According to PET-OMAD-S (machine-learned potential), orthorhombic AuCuPt7 [Imm2, orthorhombic] has a formation energy from the elements of 0.0 eV per atom.
At the r2SCAN level, a thin film exposing the (110) face of AuHfPt2 (approximately 12 Å thick, with Cu on the outermost Au sites) shows a DOS within ~0.2 eV of EF of 0.350 states/eV per atom.
At the HSE06 level, the (001) facet of tetragonal AsLa2Se [I41/amd, tetragonal] (6.1 Å thick film) shows a DOS within ~0.2 eV of EF of 0.367 states/eV per atom.
According to AM05, a neutral Ga vacancy in Ti3GaC [Cmmm] (30-atom cell) has a DOS within ~0.4 eV of EF of 0.759 states/eV per atom.
At the r2SCAN level, a W_Nb center (site 2 of 2) in hexagonal N6Nb3Ta2V [P-6m2, hexagonal] (1/12 substitution) shows a DOS within ~0.4 eV of EF of 0.224 states/eV per atom.
According to PBEsol, a V_Pd⁰ center in monoclinic Cu4Pd [C2/m, monoclinic] (supercell size: 30 atoms, chemical potential limit: Pd-rich) has a formation energy E_f of 1.6 eV.
According to MACE-MPA-0 (machine-learned potential), tetragonal AuRh2Y2 [P4/mbm, tetragonal] has a K0 of 106 GPa.
According to r2SCAN, a V_Rh⁰ center in rhombohedral GeLa2Rh3 [R-3m, rhombohedral] (24-atom supercell, referenced to the pure elements) has a formation energy E_f of 1.9 eV.
At the r2SCAN level, tetragonal Cl4CuIn [I-4, tetragonal] shows a length of lattice vector a of 5.429 Å and a lattice parameter c of 10.84 Å.
According to r2SCAN, a V_Mo⁰ center (13-fold site) in trigonal Ge6Hf5Mo5 [P321, trigonal] (32-atom supercell, referenced to the pure elements) has a formation energy E_f of 1.1 eV.
At the HSE03 level, a V_La⁰ center (3-fold site) in tetragonal La8Sb5Si [I-4, tetragonal] (28-site supercell) shows a DOS within ~0.4 eV of EF of 0.715 states/eV per atom.
At the PBEsol level, the (11-20) facet of trigonal BaIO6Rh [P312, trigonal] (7.9 Å thick film) shows an ionization potential (IP) of 5.4 eV.
According to MACE-MPA-0 (machine-learned potential), the (10-10) facet of trigonal CdCo2F6 [P-31m, trigonal] (13.4 Å thick film) has a surface energy γ of 0.6 J/m2.
At the r2SCAN level, an Ir_In center in pyrochlore-type indium disilicate (1/8 substitution) shows a substitution energy of 4.0 eV.
At the HSEsol level, the (100) facet of tetragonal AgHfNb [P4/nmm, tetragonal] (5.1 Å thick film) shows a DOS within ~0.2 eV of EF of 0.683 states/eV per atom.
According to r2SCAN, the (110) facet of orthorhombic ordered Hf0.5Ti0.5Si2 [Pmma, orthorhombic] (7.6 Å thick film) has a calculated electronic band gap of 0.0 eV.
At the r2SCAN+D3(BJ)-ATM level, a Hf_W center in rhombohedral Mo2TaW2 [R-3m, rhombohedral] (1/14 substitution) (remark: doubtful) shows a substitution energy of 0.2 eV.
According to r2SCAN, a neutral Si-on-Ge antisite (next to 1 Si and 3 Sn) in SnGe4Si9 [R3m] (42-atom cell) has a mean outward relaxation of the nearest neighbours around the defect of -0.034 Å and a maximum displacement of a host atom from its unrelaxed position of 0.034 Å.
At the MS-B86bl level, double perovskite Ca2InO6Os (remark: not the ground state) shows a maximum local spin moment of 2.079 μ_B.
According to HSE06, a V_Y⁰ center (site 1 of 2) in orthorhombic LaTe4Y3 [Cmmm, orthorhombic] (48-site supercell) has a DOS within ~0.4 eV of EF of 0.506 states/eV per atom.
At the HSE06 level, orthorhombic AuHg2InS4 [Pmn21, orthorhombic] shows an atomic volume of 26 Å³ per atom.
At the optB88-vdW level, monoclinic Hf2N3Ti2 [C2/m, monoclinic] shows a DOS within ~0.2 eV of EF of 0.451 states/eV per atom.
According to HSE06, hexagonal NiP2W [P63/mmc, hexagonal] has a DOS within ~0.2 eV of EF of 0.186 states/eV per atom.
According to HSE06, a (10-10) film of ScZr2N3 (about 11 Å thick ({211} on the underlying cubic axes), with C for the outermost N) has a calculated electronic band gap of 0.0 eV.
According to r2SCAN+D3(BJ), a V_C⁰ center in CF2Ti2 MXene (35-atom supercell, referenced to the pure elements) has a formation energy E_f of 3.5 eV.
According to HSE06, MgSc2Au [P4/mmm] has a DOS within ~0.4 eV of EF of 0.332 states/eV per atom, a G_VRH of 57.39 GPa, an E_VRH of 139.3 GPa, a single-crystal elastic constant C11 of 165.6 GPa, a single-crystal elastic constant C12 of 10.88 GPa and a single-crystal elastic constant C13 of 60.82 GPa.
At the OFR2 level, monoclinic ordered Mg0.5Hg0.5Se [Cm, monoclinic] shows a calculated lowest direct band-gap energy E_dir of 0.753 eV.
According to r2SCAN, a Bi_Pt center in trigonal platinum ditelluride (PtTe2) [P-3m1, trigonal] (1/9 substitution) (remark: doubtful) has a substitution energy of 1.9 eV.
According to r2SCAN, monoclinic Pb7S3SeTe3 [Cm, monoclinic] has a length of lattice vector a of 7.650 Å, a cell length b of 4.411 Å and a lattice parameter c of 25.32 Å.
At the HISS level, a two-dimensional (2D) nanosheet of CaI6Sr2 shows an ionization potential (IP) of 7.9 eV.
According to optB86b-vdW, monoclinic ordered Pt2Ge0.2Si0.8 [C2/m, monoclinic] (remark: doubtful: it includes the strain energy of another functional's geometry) has a formation energy from the elements of -0.6 eV per atom.
At the PET-OMat-S (machine-learned potential) level, tetragonal HfNiPtZn [I-4m2, tetragonal] shows an atomic volume of 15 Å³ per atom.